Calculated properties

Q: What does r2SCAN give for Rb1 S2 Sc1 (#166)?
A: The electronic permittivity is 5.11, the lowest optical vibration at Γ is 87 cm⁻¹, the highest vibration at Γ, with the longitudinal shift is 369 cm⁻¹, the lowest polar vibration is 141 cm⁻¹ and the static birefringence is 1.19.

Task: estimate the r2SCAN result for rhombohedral YOF (R-3m).
Answer: electronic permittivity 3.24, lowest optical vibration at Γ 137 cm⁻¹ and highest vibration at Γ, with the longitudinal shift 601 cm⁻¹